Computed values

DFT (r2SCAN) predicts that the (112) surface of Ca9Ru2O9 (I4/mmm) has a surface energy of 0.87 J/m^2. DFT (r2SCAN) predicts that Ca6NiCu5As6(101) surface (Amm2) (no spin) has a surface energy of 0.85 J/m^2. r2SCAN+rVV10 predicts that La2Rh4Pb3(101) surface (Cmce) has a surface energy of 1.11 J/m^2. DFT (r2SCAN) predicts that Sr2BeZn3P4(0001) surface (P-3m1) has a surface energy of 0.60 J/m^2. r2SCAN+rVV10 predicts that NaMg2GaTe4(210) surface (Pmn2_1) has a surface energy of 0.38 J/m^2. r2SCAN+rVV10 gives SrCaSiO4(103) surface (P2_1/c) a surface energy of 1.14 J/m^2. DFT (r2SCAN) gives RuSi15C16(10-10) surface (P3m1) a surface energy of 2.41 J/m^2. r2SCAN+rVV10 predicts that TiPd7I(001) surface (P-1) has a surface energy of 0.24 J/m^2. r2SCAN+rVV10 gives As2S5(331) surface (Fdd2) (remark: perhaps lowered by a distortion) a surface energy of 0.33 J/m^2. DFT (r2SCAN) gives YCu4Al8(100) surface (I4/mmm) (another cut) a surface energy of 1.18 J/m^2. DFT (r2SCAN) predicts that Ca2Hf3O8(100) surface (P-1) has a surface energy of 1.10 J/m^2. DFT (r2SCAN) predicts that AgInGeSe2S2(110) surface (C2) (remark: may be polar) has a surface energy of 0.46 J/m^2. r2SCAN+rVV10 predicts that the (11-20) surface of LiGe10MoTe8Se4 (P3m1) has a surface energy of 0.52 J/m^2. r2SCAN+rVV10 predicts that Sn2GeO6(101) surface (P4_2/mnm) has a surface energy of 1.65 J/m^2. DFT (r2SCAN) predicts that the (110) surface of Fr2Mo2O7 (P-1) has a surface energy of 0.16 J/m^2. r2SCAN+rVV10 predicts that Ga3AlSbAs3(10-16) surface (P3m1) has a surface energy of 0.83 J/m^2. DFT (r2SCAN) gives CsHf2Zr2N5(0001) surface (R-3m) a surface energy of 1.19 J/m^2. DFT (r2SCAN) gives Li13Zn11N12(212) surface (P1) a surface energy of 0.87 J/m^2. r2SCAN+rVV10 predicts that cubic BP(111) surface (remark: may be polar) has a surface energy of 2.94 J/m^2. DFT (r2SCAN) gives VW(013) surface (Imma) a surface energy of 3.55 J/m^2. DFT (r2SCAN) gives K3Gd(BO3)2(010) surface (Pnma) a surface energy of 0.57 J/m^2. DFT (r2SCAN) gives Rb2ThTi2O7(001) surface (I4/mmm) a surface energy of 0.15 J/m^2. r2SCAN+rVV10 predicts that the (012) surface of PbLaS (Pmmn) (remark: perhaps lowered by a distortion) has a surface energy of 0.83 J/m^2. DFT (r2SCAN) gives Zr2SiAs(10-12) surface (P6_3/mmc) a surface energy of 1.50 J/m^2. DFT (r2SCAN) gives Rh3BO6(120) surface (Pnma) (remark: may be polar) a surface energy of 1.56 J/m^2. DFT (r2SCAN) gives Ba4Sc3O8(001) surface (I4/mmm) a surface energy of 0.57 J/m^2. r2SCAN+rVV10 gives the (101) surface of MgZr4Pt4Au2Pb4Sn (I-4) (remark: may be polar) a surface energy of 1.43 J/m^2. DFT (r2SCAN) gives MnGa2(100) surface (P-1) a surface energy of 0.97 J/m^2. DFT (r2SCAN) predicts that the (231) surface of TaNb11Si11B (Imm2) has a surface energy of 1.52 J/m^2. DFT (r2SCAN) predicts that Ir6BeGa4Al(010) surface (P2_1) has a surface energy of 1.90 J/m^2. DFT (r2SCAN) gives Pt3Ga2GeSi3(010) surface (Imm2) a surface energy of 1.05 J/m^2. DFT (r2SCAN) predicts that TlAg47S24(001) surface (Amm2) (another cut) has a surface energy of 0.28 J/m^2.